Simulation summary

When Sc2MgGeO6 (R3) is calculated with HSE06+BSE, the electron–hole binding energy of the lowest direct excitonic state is 0.928 eV, the spectral position of the lowest-energy bright exciton is 5.413 eV and the refractive index at 589 nm including excitonic effects is 2.039. When ClF3 (Cmc21) is calculated with HSE06+BSE, the electron–hole binding energy of the lowest direct excitonic state is 3.463 eV and the spectral position of the lowest-energy bright exciton is 3.186 eV.